Calculated properties

InCdAg6 [P4/mmm] / PET-OMat-S (machine-learned potential) / elastic stiffness c44 37.27 GPa / Poisson's ratio from the Hill-averaged bulk and shear moduli 0.390
VSn2Ga3Ca3O14 [P321] / DFT-r2SCAN (remark: doubtful) / effective mass of electrons 1.80 m0
InAl2P3 [Imm2] / DFT-r2SCAN / mass per unit volume 3.286 g/cc / average nearest-neighbor distance ⟨d_NN⟩ 2.392 Å / unit-cell parameter a 3.962 Å / b 11.89 Å / unit cell dimension c 5.614 Å / avg. NN distance at the P site (4 neighbors) 2.431 Å
Zn6S2Te3Se [P1] / r²SCANh / calculated energy band gap 2.22 eV